first intermediate in the aqueous cleavage of the Nb-N bond of NbO(OH)2-NHNbO(OH)2 (a cluster model of the oxidised surface of a nitride of Nb) by H3PO4, 3 further explicit waters, etchant at 1 mol/L, a path on which the metal first binds the new group; at this point: with the bond whole and a new group other than water on the metal by ωB97M-V/SMD//B3LYP-D4 -> Wiberg bond index (WBI) for the Nb-N bond to the departing group 0.48